Calculated properties

DFT (r2SCAN) gives a CuPt-ordered GaInP2(11-20) slab (4.0-Å-thick slab) a specific surface energy of 0.59 J m-2.
DFT (PBE) gives an AlN2Sc(11-20) slab (space group #156) (10.0-Å-thick slab) an ionisation energy of 4.26 eV.
WC gives Ga substituting for Si (site 1 of 2) in TaNbSi2C4 (space group P3m1) (1 in 8) (remark: doubtful: it includes the strain energy of another functional's geometry) a substitution energy E_sub of 0.78 eV.
HSEsol gives SnPb3O4 (space group I4mm) a calculated largest Eg near the Fermi energy of 1.497 eV and a calculated gap between the highest occupied and lowest unoccupied levels of 1.497 eV.
DFT (PBE) predicts that a CIn2O(11-20) slab (space group #156) (3.7-Å-thick slab) has an ionisation energy of 5.13 eV.
DFT-LDA predicts that Pd substituting for Co in RuCoAl2 (space group R-3m) (1 in 8) has a D(E) averaged from about 0.4 eV below to about 0.4 eV above EF of 0.584 states/eV per atom.
PET-OMAD-S (machine-learned potential) predicts that the (010) surface plane of mohite (Cu2S3Sn) (17.4-Å-thick slab) has a specific surface energy of 0.44 J m-2.
DFT (r2SCAN) gives Ge5Sn (space group #44) (remark: doubtful: it includes the strain energy of another functional's geometry) a ΔHf of 0.03 eV/atom.